* hexagonal CuCsI3 in P63/mmc: DFT-PBEsol lattice parameter a 7.732 angstrom, unit-cell edge length c 6.767 angstrom, crystal density 5.472 g/cc, ⟨d_NN⟩ 2.995 angstrom